First-principles data

tungsten disulphide, 2D sheet, -0.8% in-plane biaxial strain by PBE -> CBM depth below vacuum 3.76 eV
GST-124, 2D sheet by PBE -> CBM depth below vacuum 4.15 eV
SSeSn, 2D sheet by HSE06@PBE -> CBM depth below vacuum 4.98 eV
MoWS4, sheet by PBE -> CBM depth below vacuum 4.17 eV
Ga₃S₂Te, 2D sheet, in-plane uniaxial ε = +3%, ⊥ shortest lattice translation, other dimensions kept constant by PBE -> CBM depth below vacuum 4.21 eV
molybdenum(IV) sulfide, 2D sheet, -1.6% in-plane uniaxial strain perpendicular to the shortest lattice vector by LDA -> CBM depth below vacuum 4.04 eV
titanium trisulphide, 2D sheet by r2SCAN -> CBM depth below vacuum 5.05 eV
Bi₂MnTe₄, 2D sheet by PBEsol -> CBM depth below vacuum 4.17 eV
WMoTe4, sheet by PBE -> CBM depth below vacuum 3.59 eV
ordered Sn₀.₅Ge₀.₅Te, 2D sheet by PBEsol (remark: doubtful) -> CBM depth below vacuum 3.29 eV
CaO₂Sn, 2D sheet, +1.6% in-plane biaxial strain by PBE -> CBM depth below vacuum 2.03 eV
arsenic(III) telluride, 2D sheet, -0.8% in-plane biaxial strain by r2SCAN+D3(BJ) -> CBM depth below vacuum 3.96 eV
InGaSe2, sheet, +0.75% biaxial strain in its plane by PBEsol (remark: doubtful) -> CBM depth below vacuum 4.49 eV
InSbTe₃, 2D sheet, +0.8% in-plane biaxial strain by PBE+D3(BJ) (remark: doubtful) -> CBM depth below vacuum 4.92 eV
Bi₂STe₂, 2D sheet, +2% in-plane biaxial strain by PBEsol -> CBM depth below vacuum 4.74 eV
lead monoxide, 2D sheet by r2SCAN -> CBM depth below vacuum 2.14 eV
Bi₂BrCl₄I, 2D sheet, +1% in-plane biaxial strain by HSE06@PBE (remark: doubtful) -> CBM depth below vacuum 4.00 eV
ordered PbTe₀.₇₅Se₀.₂₅, 2D sheet by LDA (remark: doubtful) -> CBM depth below vacuum 3.88 eV
palladium ditelluride, 2D sheet, -1% in-plane biaxial strain by PBEsol -> CBM depth below vacuum 3.86 eV
ScSbSe3, sheet by LDA (remark: doubtful) -> CBM depth below vacuum 5.19 eV
PtS₂Se₂Zr, 2D sheet, +1.5% in-plane biaxial strain by LDA (remark: doubtful) -> CBM depth below vacuum 5.00 eV
Ga₅InSeTe₅, 2D sheet by r2SCAN (remark: doubtful) -> CBM depth below vacuum 3.90 eV
WMoSSe3, sheet by PBE (remark: doubtful) -> CBM depth below vacuum 3.57 eV
HgSbSe2S, sheet by PBEsol -> CBM depth below vacuum 5.03 eV
Zr2N2ClBr, sheet by PBE (remark: doubtful) -> CBM depth below vacuum 4.89 eV
ordered Hg₀.₅Zn₀.₅Br₂, 2D sheet by MS2 -> CBM depth below vacuum 4.64 eV
O₈Sn₃V₂, 2D sheet by PBEsol -> CBM depth below vacuum 3.53 eV
ordered MoS₁.₅Se₀.₅, 2D sheet, uniaxial strain of +0.75% parallel to the shortest primitive vector by PBE (remark: doubtful) -> CBM depth below vacuum 3.98 eV
calcium dichloride, 2D sheet, in-plane uniaxial ε = +3%, ⊥ shortest lattice translation, other dimensions kept constant by PBEsol -> CBM depth below vacuum 2.35 eV
Ga2TeSe, sheet by vdW-DF-cx (remark: doubtful) -> CBM depth below vacuum 4.09 eV
zirconium(IV) sulfide, 2D sheet, in-plane uniaxial ε = +4.8%, ⊥ shortest lattice translation, other dimensions kept constant by LDA -> CBM depth below vacuum 5.39 eV
Bi₂SSe₂, 2D sheet by PBEsol -> CBM depth below vacuum 5.11 eV